Calculated properties

At the r2SCAN meta-GGA level, Pt3Rh (No. 221) (at p = 6 GPa) shows a lowest optical-branch frequency at the BZ center (negative for an imaginary mode) of 132.8 1/cm.
At the r2SCAN meta-GGA level, Pt2SO (No. 69) shows an E_f of -0.42 eV per atom.
According to GGA-PBEsol, PtGe2 (No. 58) has a lowest optical-branch frequency at the BZ center (negative for an imaginary mode) of 73.05 1/cm.
According to WC, Nd2AuZnSi2 (No. 187) (at p = 6 GPa) has a magnetization M of 1.22 μB per atom.
According to r2SCAN meta-GGA, ZrAl2Ga (No. 139) has a lowest optical-branch frequency at the BZ center (negative for an imaginary mode) of 69.83 1/cm.
At the r²SCAN+D4 level, Li2CaOTe (No. 123) shows a V/N of 17.3 Å³ per atom.
At the r²SCAN+SOC level, MgCd3Se4 (No. 25) shows a V/N of 28.2 Å³ per atom.
At the GGA-PBEsol level, Sr2CaPbS4 (No. 10) (remark: without LO-TO splitting) shows a highest phonon wavenumber at q = 0 (without LO–TO splitting) of 253 1/cm.